First-principles data

Compound & System & Theory & Remark & s-orbital spin population in the atom's PAW sphere [electrons] & Atomic p spin population (PAW sphere) [electrons] & d component of the site-projected spin magnetisation (PAW sphere) [electrons] \\
\hline
amorphous InGaZnO4 of low density (4.75 g/cm³) & In atom (neighbours O at 2.10, 2.12, 2.13, 2.16 and 2.18 Å; nearest metal In at 2.91 Å; 6.88 Å from the defect) at interstitial H (charge 0; as a hydroxyl; nearest metals Ga at 2.4 Å, Zn at 2.6 Å, In at 2.7 Å, Ga at 3.2 Å and Zn at 3.2 Å) & LAK on r2SCAN geometries & a learned potential made the glass; it may ionize in a larger cell & 0.003 & 0.001 & 0.000 \\